Calculations on rock-salt TiC (Fm-3m) with DFT-r2SCAN yield a ρ_calc of 4.888 g/cc, an average nearest-neighbor distance of 2.167 angstrom, a unit-cell parameter a of 4.333 angstrom and an average Ti-site bond length (6 nearest neighbors) of 2.167 angstrom. Measurements on TiC (Fm-3m) find a density of 4.93 g/cm³ (face-centred cubic, 298 K) and a = 4.32 Å.
With DFT-PBE, we obtain for orthorhombic NiCoSi4 (Imma) a ρ_calc of 4.895 g/cc, an average nearest-neighbor distance of 2.314 angstrom, a unit-cell parameter a of 7.611 angstrom, a b lattice parameter of 10.77 angstrom and a c of 7.615 angstrom.
Calculations on rhombohedral RuFe (R-3m) with DFT-PBEsol (remark: not the ground state; doubtful) yield a ρ_calc of 10.66 g/cc.
With DFT-PBE, we obtain for orthorhombic ordered Hf0.25Zr0.75Si2 (C222) a ρ_calc of 5.663 g/cc, an average nearest-neighbor distance of 2.657 angstrom, a unit-cell parameter a of 5.099 angstrom, a b lattice parameter of 8.968 angstrom, a c of 8.680 angstrom and a mean radius of the first coordination shell around the zirconium site of 2.948 angstrom.
Calculations on cubic ZnCNi3 (Pm-3m) with DFT-PBE yield a ρ_calc of 7.833 g/cc, an average nearest-neighbor distance of 2.043 angstrom, a unit-cell parameter a of 3.774 angstrom and an average Zn-site bond length (12 nearest neighbors) of 2.668 angstrom.
With PBE+D3(BJ), we obtain for orthorhombic Ta2LiO5 (Pmmn) a ρ_calc of 7.634 g/cc, an average nearest-neighbor distance of 1.958 angstrom, a unit-cell parameter a of 4.087 angstrom, a b lattice parameter of 12.26 angstrom, a c of 3.898 angstrom and a mean radius of the first coordination shell around the tantalum site of 1.883 angstrom.
Calculations on rhombohedral MgCdC2S6 (R-3) with DFT-PBE yield a ρ_calc of 2.969 g/cc, an average nearest-neighbor distance of 1.904 angstrom, a unit-cell parameter a of 5.973 angstrom, a c of 19.18 angstrom and an average Mg-site bond length (6 nearest neighbors) of 2.613 angstrom.
Calculations on tetragonal TiSnO4 (I4_1md) with DFT-PBE yield a ρ_calc of 5.466 g/cc, an average nearest-neighbor distance of 1.984 angstrom, a unit-cell parameter a of 6.703 angstrom, a c of 6.235 angstrom and an average Sn-site bond length (6 nearest neighbors) of 2.083 angstrom.
Calculations on tetragonal Hf2CaSrO6 (P4/mmm) with DFT-PBE yield a ρ_calc of 6.894 g/cc, an average nearest-neighbor distance of 2.230 angstrom, a unit-cell parameter a of 5.827 angstrom, a c of 4.120 angstrom and an average Hf-site bond length (6 nearest neighbors) of 2.060 angstrom.
Calculations on orthorhombic ordered Ti0.5Hf0.5Si2 (F222) with DFT-PBE yield a ρ_calc of 6.139 g/cc, an average nearest-neighbor distance of 2.594 angstrom, a unit-cell parameter a of 4.941 angstrom, a b lattice parameter of 8.474 angstrom, a c of 8.752 angstrom and an average Hf-site bond length (10 nearest neighbors) of 2.757 angstrom.
Calculations on monoclinic Pt2Co4PdCu (P2/m) with DFT-PBEsol yield a ρ_calc of 13.23 g/cc, an average nearest-neighbor distance of 2.575 angstrom, a unit-cell parameter a of 4.495 angstrom, a b lattice parameter of 2.637 angstrom, a c of 8.571 angstrom and a β (conventional cell) of 100.4 °.
Calculations on face-centered cubic Pd with DFT-PBEsol yield a ρ_calc of 12.12 g/cc, an average nearest-neighbor distance of 2.743 angstrom, a unit-cell parameter a of 3.879 angstrom and an average Pd-site bond length (12 nearest neighbors) of 2.743 angstrom. Experimentally, it has a density of 12 g/cm³ (cubic, 293 K) and a = 3.891 Å (fcc, powder, 298 K, X-ray diffraction).